Compound & Space group & Method & Remark & Result & experiment \\
\hline
ZnCa$_2$BaS$_4$ & Cmcm & r2SCAN meta-GGA & has imaginary modes & electronic permittivity 4.80; refractive index 2.19; birefringence 0.044; reflectance below the gap 0.139; electronic polarisability 25.9 Å³ per formula unit; highest polar longitudinal frequency 371 cm-1 & - \\
vanadium dioxide & Pbca & HSE06 hybrid DFT & - & electronic permittivity 6.53; refractive index 2.55; birefringence 0.231; reflectance below the gap 0.191; electronic polarisability 4.76 Å³ per formula unit & VO2 (P21/c): electronic permittivity 9.7, refractive index 2.59 \\
BiNbO4 & I41/a & r2SCAN meta-GGA & - & electronic permittivity 5.83; ionic permittivity 40.3; refractive index 2.41; birefringence 0.130; reflectance below the gap 0.172; electronic polarisability 11.8 Å³ per formula unit & - \\
ZnAg$_2$O$_4$ & I4$_1$/a & r2SCAN meta-GGA & has imaginary modes & electronic permittivity 10.3; refractive index 3.21; birefringence 0.381; reflectance below the gap 0.275; electronic polarisability 14.6 Å³ per formula unit; highest polar longitudinal frequency 643 cm-1 & - \\
SnZn$_2$S$_4$ & I$\bar{4}$2m & r2SCAN meta-GGA & - & electronic permittivity 5.66; ionic permittivity 3.02; refractive index 2.38; birefringence 0.062; reflectance below the gap 0.167; electronic polarisability 22.9 Å³ per formula unit & - \\
lithium hexatitanate & C2/m & r2SCAN meta-GGA & - & electronic permittivity 4.65; ionic permittivity 24.7; refractive index 2.16; birefringence 0.257; reflectance below the gap 0.134; electronic polarisability 34.1 Å³ per formula unit & - \\
sodalite-type strontium sulfoaluminate & I$\bar{4}$3m & r2SCAN meta-GGA & has imaginary modes & electronic permittivity 2.45; refractive index 1.56; birefringence 0.000; reflectance below the gap 0.048; electronic polarisability 33.3 Å³ per formula unit; highest polar longitudinal frequency 1155 cm-1 & - \\
ScYO$_2$Te & P2$_1$/m & HSE06 hybrid DFT & - & electronic permittivity 5.90; refractive index 2.43; birefringence 0.231; reflectance below the gap 0.174; electronic polarisability 13.9 Å³ per formula unit & - \\